## ZrBr3 (P63/mcm)
r2SCAN+rVV10 results
inter-chain binding energy per unit length: 130 meV/Å
chain binding energy excluding the van der Waals correction: 28 meV/Å